DFT results

crystal & case & functional & remark & relative stacking energy (AbbA BaC set to zero) [meV per unit cell] \\
\hline
AbbA AcB-stacked antiparallel heterobilayer of ZrSe2 on GaSe & registry given bottom first, anions in caps, strained to a shared lattice constant a & HSE06-D3(BJ) on r2SCAN+rVV10 geometries & not checked against measurements; sensitive to the layer spacing, which this method didn't relax & 98.86 \\